We ran LDA on Ti2MoSi (space group P4_2/mmc, No. 131) (remark: doubtful: it includes the strain energy of another functional's geometry) and found that its heat of formation is -0.50 eV per atom. We ran PET-MAD-S 1.6 (machine-learned potential) on LaCuSn (space group P6_3mc, No. 186) (remark: doubtful: it relaxed to a cell whose proportions differ from the given one's by over 8%) and found that its heat of formation is -0.67 eV per atom. We ran LDA on Ag2CdSiSSe3 (space group Cm, No. 8) (remark: doubtful: it includes the strain energy of another functional's geometry) and found that its heat of formation is -0.32 eV per atom. When Ge5C3 (space group P-4m2, No. 115) is calculated with r²SCAN, the heat of formation is 1.10 eV per atom.